DFT results

We ran r2SCAN+rVV10 on CuNaSbTe3 (P21/m, No. 11) and found that its field gradient Vzz (Na) is -0.22 ×10²¹ V/m², its field gradient's asymmetry (Na) is 0.14, its quadrupole coupling size (Na) is 0.552 MHz, its highest NQR line (Na) is 0.277 MHz, its field gradient Vzz (Cu) is 2.35 ×10²¹ V/m² and its field gradient's asymmetry (Cu) is 0.34.